Calculated properties

According to DFT (r2SCAN), the trigonal Co3Se4 (2-1-11) surface in P-31m has an electron work function of 5.30 eV.

At the DFT (r2SCAN) level, the monoclinic Sn2Ge (21-1) surface in C2/m shows an electron work function of 4.52 eV.